| Compound | Case | Method | Remark | Result |
|---|---|---|---|---|
| a-HfO2-coated WSe2 monolayer | Hf atom (bonded to 7 O at 1.78 to 2.57 Å; 1.8 Å from the defect's centre; 2.4 Å into the amorphous HfO2 from the interface) at an O dangling bond (backed by one Hf) (charge -1; 1.0 Å into the amorphous HfO2 from the interface) in a stack | PBEsol ΔSCF on HSE06+D3(BJ) geometries | atoms' shifts narrowly missed their lab check; one small model of the interface; the frozen core made Hf's shifts 21% too large in test molecules | core-level Hf 4f binding-energy shift (relative to the mean line inside the amorphous HfO2 without the defect) -1.37 eV; initial-state part of the Hf 4f shift (relative to the mean line inside the amorphous HfO2 without the defect) -1.42 eV; final-state (screening) part of the Hf 4f shift (relative to the mean line inside the amorphous HfO2 without the defect) 0.05 eV |
| amorphous HfO2 between Ti3AlC(001) electrodes | Hf atom (bonded to 6 O at 2.03 to 2.29 Å and 1 Al at 3.33 Å; 4.0 Å from the defect's centre; 2.8 Å into the amorphous HfO2 from the electrode's outer plane) at C on O's site (0.4 Å outside the electrode's outer plane) in a stack | r2SCAN ΔSCF | atoms' shifts narrowly missed their lab check; one small model of the interface; includes a wider rearrangement of the stack; atoms move off their sites; the stack's own moments are left out; without the defect, a final state screened by an electron from the metal, up to 1 eV under the poorly screened one; a final state screened by an electron from the metal, up to 1 eV under the poorly screened one; the frozen core made Hf's shifts 21% too large in test molecules | core-level Hf 4f binding-energy shift (relative to the same atom without the defect) -0.54 eV |